Calculated properties

r²SCAN+rVV10 gives the (130) BaYCuSe3 surface (Cmcm) (Cu-terminated, with Ba beneath) a directionally averaged tensile surface stress of 0.7 N/m.